Simulation summary

Task: estimate the r2SCAN result for Mg2TiZr (P4mm).
Answer: shortest Zr–Ti bond length 2.98 Å and nearest-neighbour spacing d(Mg–Mg) 2.99 Å

Q: What does r2SCAN+rVV10 give for BaCuNpSe4 (P21/m)?
A: The shortest Cu–Se bond length is 2.36 Å, the shortest Np–Se bond length is 2.85 Å and the shortest Ba–Se bond length is 3.18 Å.

Task: estimate the r2SCAN+rVV10 result for Br6K2SnZn (R3).
Answer: shortest Zn–Br bond length 2.34 Å, shortest Sn–Br bond length 2.72 Å and shortest K–Br bond length 3.23 Å

Task: estimate the r2SCAN result for CaIrK3O6 (R-3c).
Answer: shortest Ir–O bond length 1.91 Å, shortest Ca–O bond length 2.32 Å and shortest K–O bond length 2.76 Å

Task: estimate the r2SCAN result for Co5Ti7Zr (Imm2).
Answer: shortest Ti–Co bond length 2.46 Å, nearest-neighbour spacing d(Co–Co) 2.50 Å and shortest Zr–Ti bond length 2.85 Å

Q: What does r2SCAN+rVV10 give for BaSe3 (barium triselenide) (C2/m)?
A: The nearest-neighbour spacing d(Se–Se) is 2.63 Å and the shortest Ba–Se bond length is 3.37 Å.

Task: estimate the r2SCAN result for Hf4GeC3 (P63/mmc).
Answer: shortest Hf–C bond length 2.23 Å and shortest Hf–Ge bond length 2.85 Å

Q: What does r2SCAN give for MnMo3Zr2 (R-3m)?
A: The nearest-neighbour spacing d(Mo–Mo) is 2.63 Å, the shortest Mo–Mn bond length is 2.69 Å and the shortest Zr–Mn bond length is 3.09 Å.

Task: estimate the r2SCAN result for RhSn (P63/mmc).
Answer: shortest Rh–Sn bond length 2.68 Å

Q: What does r2SCAN give for C3Mn4Mo2Zn3 (C2/c)?
A: The shortest Mn–C bond length is 2.00 Å, the shortest Mo–C bond length is 2.05 Å and the shortest Mn–Zn bond length is 2.63 Å.

Q: What does r2SCAN+rVV10 give for Cl6Fr2Po (Fm-3m)?
A: The shortest Po–Cl bond length is 2.61 Å and the shortest Fr–Cl bond length is 3.74 Å.

Q: What does r2SCAN+U+rVV10 give for Cs3Cu2CdBr9 (P-3m1)?
A: The shortest Cu–Br bond length is 2.58 Å, the shortest Cd–Br bond length is 2.74 Å and the shortest Cs–Br bond length is 3.71 Å.

Task: estimate the r2SCAN result for La2Mg (I4/mmm).
Answer: shortest La–Mg bond length 3.44 Å

Q: What does r2SCAN give for F7ThTl3 (Cm)?
A: The shortest Th–F bond length is 2.25 Å and the shortest Tl–F bond length is 2.53 Å.

Task: estimate the r2SCAN result for Ca6NPd2 (P21/c).
Answer: shortest Ca–N bond length 2.39 Å and shortest Ca–Pd bond length 2.89 Å

Q: What does r2SCAN give for GaRh6V5 (Immm)?
A: The shortest V–Rh bond length is 2.50 Å, the shortest Rh–Ga bond length is 2.54 Å and the nearest-neighbour spacing d(V–V) is 2.63 Å.

Q: What does r2SCAN give for MgNiGa2 (Cmcm)?
A: The shortest Ni–Ga bond length is 2.44 Å and the shortest Mg–Ni bond length is 2.59 Å.

Q: What does r2SCAN+U+rVV10 give for Br8Tl2V3 (C2/m)?
A: The shortest V–Br bond length is 2.63 Å and the shortest Tl–Br bond length is 3.20 Å.

Task: estimate the r2SCAN result for IK2Na2O6 (C2/m).
Answer: shortest I–O bond length 1.87 Å, shortest Na–O bond length 2.33 Å and shortest K–O bond length 2.66 Å

Q: What does r2SCAN+U+rVV10 give for Br6CrTlY (C2)?
A: The shortest Cr–Br bond length is 2.56 Å, the shortest Y–Br bond length is 2.74 Å and the shortest Tl–Br bond length is 3.21 Å.

Q: What does r2SCAN give for MnPd4Zn3 (Pmmm)?
A: The shortest Pd–Zn bond length is 2.63 Å and the shortest Mn–Pd bond length is 2.66 Å.

Task: estimate the r2SCAN+rVV10 result for La8Sb5Sn (I-4).
Answer: shortest La–Sb bond length 3.22 Å and shortest La–Sn bond length 3.23 Å

Task: estimate the r2SCAN result for Ca8Mg2Sn (Immm).
Answer: shortest Ca–Sn bond length 3.24 Å, shortest Ca–Mg bond length 3.49 Å and nearest-neighbour spacing d(Ca–Ca) 3.60 Å

Task: estimate the r2SCAN result for V12IrSn3 (Pmmm).
Answer: nearest-neighbour spacing d(V–V) 2.25 Å, shortest V–Ir bond length 2.64 Å and shortest V–Sn bond length 2.73 Å